Calculated properties

otherwise Cl-covered Si(001) with a (2×1) reconstruction, reaction GeH4(g) → GeH3* + H* (dissociative adsorption) at the two atoms of one dimer (bare Si and bare Si), surface cell area 2.36 nm² by transition-state theory on r2SCAN+rVV10 (remark: this method missed its lab check on barriers) => log10 of the number of barrier crossings per second per free site from the gas at 1 Torr, 400 °C 4.6, log10 of the number of barrier crossings per second per free site from the gas at 1 Torr, 600 °C 4.2, log10 of the number of barrier crossings per second per free site from the gas at 1 Torr, 800 °C 4.0, log10 of the number of barrier crossings per second per free site from the gas at 1 Torr, 1000 °C 3.9, log10 of the rate constant in s⁻¹ from the adsorbed state at 400 °C 10.4, log10 of the rate constant in s⁻¹ from the adsorbed state at 600 °C 10.8